Simulation summary

[PBEsol] antipolar orthorhombic (Pbca) Hf0.5Zr0.5O2 with Ga on 6.25% of the cation sites and P on 6.25% of the cation sites, stress-free, one quasi-random Hf14Zr14Ga2P2O64 cell (remark: not checked against measurements): shortest edge of the pseudocubic cell = 5.022 Å, middle edge of the pseudocubic cell = 5.075 Å, longest edge of the pseudocubic cell = 5.174 Å
[r2SCAN on HSE06 geometries] AlN, Os substituting for Al, charge +3, spin 1, about C3v symmetry, nucleus: Al with 4 N at 1.86 to 2.01 Å, 3.23 Å from the atom with the most spin, mean of 3 alike: quadrupole coupling eQVzz/h of ²⁷Al = 11.1 MHz, net spin on the atom (in its Voronoi cell) = 0.013 electrons
[harmonic transition-state theory on rev-vdW-DF2] the reaction Ni(iPr-amd)2* + H* → Ni(iPr-amd)* + HiPr-amd* on Ni/Si-terminated NiSi(010) (axes b < a < c), HiPr-amd: N,N'-diisopropylacetamidine, iPr-amd: N,N'-diisopropylacetamidinate (remark: this method missed its lab check on barriers; the barrier may be far too high, as the path may not begin at the reactant's lowest pose; only an estimate, as no saddle converged): log10 of the backward rate constant in s⁻¹ (300 °C, per site at unit coverages) = -17.0
[LAK on r2SCAN+rVV10 geometries] Cl-doped 2H-WSe2 (P63/mmc) with 2.08% of Se sites substituted (6.7×10²⁰ cm⁻³), periodically doped bulk layered solid, neutral dopants, cell held at the pristine r2SCAN+rVV10 size and shape, no spin-orbit interaction (remark: not checked against measurements): shift on doping of the lowest level into which the conduction band edge splits (majority spin) = -0.150 eV, spectral weight of the lowest level into which the conduction band edge splits (majority spin) = 39 %, shift on doping of the second-lowest level into which the conduction band edge splits (majority spin) = -0.056 eV, spectral weight of the second-lowest level into which the conduction band edge splits (majority spin) = 8 %, shift on doping of the third-lowest level into which the conduction band edge splits (majority spin) = -0.012 eV, spectral weight of the third-lowest level into which the conduction band edge splits (majority spin) = 40 %
[HSE06] monoclinic HfO2 in P21/c, La substituting for Hf next to Si substituting for Hf, most favourable atomic arrangement for each defect charge (remark: not checked against measurements): lowest principal value of the elastic dipole (positive if it expands the crystal) (charge -1, Fermi level at the valence band top) = 0.4 eV, middle principal value of the elastic dipole (positive if it expands the crystal) (charge -1, Fermi level at the valence band top) = 19.2 eV, highest principal value of the elastic dipole (positive if it expands the crystal) (charge -1, Fermi level at the valence band top) = 22.0 eV
[r2SCAN+rVV10] amorphous Si4O5N2, reaction Si-O + H2 → Si-H + H-O of one molecule with one Si-O bond, at one 1.69 Å bond picked for a low transition state, with the attacked Si bonded to 3 N and 1 O, and the leaving O to 2 Si at an angle of 94° to the bond, at the transition state (remark: a learned potential made the glass; other bonds change too): Bader charge of the attacked Si = 3.06 e, Bader charge of the leaving O = -1.51 e, Bader charge of the molecule's attacking H = -0.41 e, Bader charge of the transferred H = 0.32 e
[ωB97M-V/SMD//B3LYP-D4] the first transition state in the aqueous oxidation of the Si-H bond of Si(OH)3-H by H2O2 with HCl, 3 further explicit waters, etchant at 1 mol/L, its parts already together, multistep oxidation; at this point: Si-O forms and 2 H transfers: Si-H Wiberg bond order (bond to the leaving group) = 0.84, intrinsic atomic orbital charge on the central Si = 1.63 e, intrinsic atomic orbital charge on the leaving H = -0.22 e, Si-O Wiberg bond order (forming bond) = 0.45
[transition-state theory on HSE06-D3(BJ)//r2SCAN+rVV10] otherwise uncovered (110) surface of AlAs, reaction AsH3(g) + CH3* → AsH2* + CH4(g) (exchange with a surface group; the molecule's H atom bonds to the surface group's C atom, and the rest of the molecule stays on the surface) at a surface Al atom, next to an H-covered As atom, in-plane cell area 1.36 nm² (remark: not checked against measurements): log10 of the rate of crossing the barrier in s⁻¹ (from the gas at 1 Torr, per free site, 400 °C) = 2.5, log10 of the rate of crossing the barrier in s⁻¹ (from the gas at 1 Torr, per free site, 550 °C) = 2.3, log10 of the rate of crossing the barrier in s⁻¹ (from the gas at 1 Torr, per free site, 700 °C) = 2.3, log10 of the rate constant of crossing the barrier in s⁻¹ (from the adsorbed state, 400 °C) = 5.0, log10 of the rate constant of crossing the barrier in s⁻¹ (from the adsorbed state, 550 °C) = 6.2, log10 of the rate constant of crossing the barrier in s⁻¹ (from the adsorbed state, 700 °C) = 7.0
[r2SCAN+rVV10] one adsorbed In atom on an Al(111) substrate (remark: this method missed its lab check on barriers): hopping diffusion barrier in the easiest direction = 0.036 eV
[PBEsol] rutile TiO2/HfO2 (100) superlattice, cation planes per layer: 7/1, stress: 0, space group: P2, axes: ideal rutile (remark: the same calculation in r2SCAN+rVV10 missed its lab check; the rutile cell can't hold a distortion that may lower it; functionals disagree on whether it's polar; the cell is polar, so this may be a frozen ferroelectric's response; undoped rutile TiO2 comes out much too soft): soft-mode frequency along a = 146 cm-1, soft-mode frequency along b = 129 cm-1, soft-mode frequency along c = 86 cm-1, soft-mode share of the ionic permittivity along a = 0.56, soft-mode share of the ionic permittivity along b = 0.11, soft-mode share of the ionic permittivity along c = 0.15
[r2SCAN] zinc-blende InP in F-43m, Pd on In's site, in its lowest form at each charge (remark: the same atoms are lower as another defect; the spin is unsure): lowest principal value of the elastic dipole (positive if it expands the crystal) (charge +1, Fermi level at the valence band top) = -8.0 eV, middle principal value of the elastic dipole (positive if it expands the crystal) (charge +1, Fermi level at the valence band top) = -3.9 eV, highest principal value of the elastic dipole (positive if it expands the crystal) (charge +1, Fermi level at the valence band top) = -3.9 eV
[r2SCAN] NbAl3 in I4/mmm, Cl interstitial migration, (001) in-plane diffusion, highest-lying saddle configuration, chlorine neighboured by 3 Al and 1 Nb: vibrational energy ħω of Cl in the fixed host (lower of two modes across the path) = 31 meV, vibrational energy ħω of Cl in the fixed host (higher of two modes across the path) = 55 meV
[r2SCAN] amorphous InGaZnO4 (cooled at 3 K/ps), O atom (bonded to 2 Ga and 1 Zn; 3.37 Å from the defect) at interstitial H (charge -1; as a hydroxyl; nearest metals Ga at 2.3 Å, Zn at 2.4 Å, Zn at 2.5 Å, Zn at 2.6 Å and In at 2.6 Å) (remark: such values missed their lab check; a learned potential made the glass; it may ionize in a larger cell; metals trap two of the electrons, and in HSE06 such forms are almost never as stable as charge +1): quadrupole coupling C_Q of ¹⁷O = 4.65 MHz, field-gradient asymmetry η = 0.26
[ωB97M-V//r2SCAN+rVV10] clean bixbyite In2O3(111), reaction In(SCH3)* + CH3SH(g) → In(SCH3)2* + H* (on O) at a top In atom (originally bonded to 5 O), in-plane supercell area: 1.78 nm2 (remark: not checked against measurements; a state may be metastable): reaction energy of the ligand's uptake = -1.10 eV
[r2SCAN+rVV10//rev-vdW-DF2] reaction AlH(CH3)2* → AlH(CH3)* + CH3* on Al/Sc-terminated Al3Sc(111) precovered with 3.0 (Cp) per nm², periodic surface cell of 2.03 square nanometres (remark: the same calculation in rev-vdW-DF2 missed its lab check on clean surfaces' barriers; the surface itself rearranges; may include a further rebuilding of the surface; the clean surface's cell may differ in width): energy of the transition state less that on the clean surface, both relative to the gas = 0.61 eV
[r2SCAN+rVV10] a-SiO2 with 1.4 free OH/nm², reaction Si* + GeCl4(g) → [1 Ge in Si's place]* + SiCl4(g) at a top Si atom (originally bonded to 4 O), in-plane supercell area: 1.45 nm2 (remark: not checked against measurements; one patch of a glass that a learned potential made; the site is in a strained three-membered ring; the surface is metastable, as it has a lower form): reaction energy of the conversion = 1.69 eV